First-principles data

compound & method & remark & result \\
\hline
amorphous Al50Ta32Hf18 oxide & r²SCAN+rVV10 & a learned potential made the glass & dens. 6.351 g/cm³; elastic modulus 123 GPa; average number of nearest neighbors per cation 5.23; average bond distance 1.926 Å; energy of formation from the elements -3.23 eV per atom \\
amorphous SiO2–La2O3–Y2O3–Al2O3 (68.4 mol% SiO2, 14.5 mol% La2O3, 11.2 mol% Y2O3, 5.9 mol% Al2O3) & r²SCAN+rVV10 & a learned potential made the glass & dens. 3.975 g/cm³; elastic modulus 83.2 GPa; average number of nearest neighbors per cation 5.15; average bond distance 2.059 Å; energy of formation from the elements -3.34 eV per atom \\
amorphous Zr64Hf36 oxynitride with 8% N & r²SCAN+rVV10 & a learned potential made the glass & dens. 7.053 g/cm³; elastic modulus 147 GPa; average number of nearest neighbors per cation 6.51; average bond distance 2.133 Å; energy of formation from the elements -3.50 eV per atom \\
amorphous Sn64Si16Ga10In10 oxide & r²SCAN & a learned potential made the glass & low-frequency dielectric constant 12.9 \\
amorphous Si12Sb23Se65 (at.%) & r²SCAN+D3 & a learned potential made the glass & form. energy -0.249 eV per atom \\
Fe63Co13Ta10B14 glass (at.%) & r²SCAN & a learned potential made the glass & dens. 9.089 g/cm³; CN_avg 12.4; average bond distance 2.539 Å; energy of formation from the elements 0.0327 eV per atom \\
amorphous Ge33Se67 (at.%) & r²SCAN+rVV10 & a learned potential made the glass & dens. 4.083 g/cm³; elastic modulus 15.2 GPa; CN_avg 2.66; average bond distance 2.381 Å; energy of formation from the elements -0.191 eV per atom \\
amorphous In2O3-ZnO-SnO2 (molar ratio 29.9:45.5:24.7) & r²SCAN & a learned potential made the glass & low-frequency dielectric constant 14.7 \\
amorphous HfO2–La2O3–ZrO2 (69.9 mol% HfO2, 22.7 mol% La2O3, 7.4 mol% ZrO2) & r²SCAN with HSE06's shift & a learned potential made the glass & calculated Eg (Tauc) 5.39 eV; refractive index n at λ = 633 nm 2.071 \\
amorphous Si62Al38 oxynitride with 22% N & r²SCAN+rVV10 & a learned potential made the glass & dens. 2.735 g/cm³; elastic modulus 131 GPa; average number of nearest neighbors per cation 4.12; average bond distance 1.720 Å; energy of formation from the elements -2.55 eV per atom \\
amorphous Ti60B40 & r²SCAN & a learned potential made the glass & dens. 4.446 g/cm³; CN_avg 11.3; average bond distance 2.586 Å; energy of formation from the elements -0.406 eV per atom \\
amorphous Si63Al30Y7 oxide & a learned potential & - & dens. 2.542 g/cm³; number density 70.57 atoms/nm³; coordination number averaged over all cations 4.214 \\